Mo(110), with half a layer of O in threefold hollows (2×1), surface Mo atom (bonded to 2 O and 10 Mo, and to N of the adsorbate; 0.9 Å below the adsorbate-free surface's top heavy atom) beside intact adsorbed NMe3, coverage 0.89 per nm² by r²SCAN ΔSCF on r²SCAN+rVV10 geometries (remark: its lab check passed, but had no case like this) => Mo 3d5/2 core-electron binding energy (CEBE) from EF on a scale anchored to one measured line 228.40 eV, ΔEB(Mo 3d5/2) relative to the substrate line 0.51 eV, initial-state component of the Mo 3d5/2 binding energy shift with respect to the substrate line 0.61 eV, Mo 3d5/2 final-state shift vs. the substrate line -0.10 eV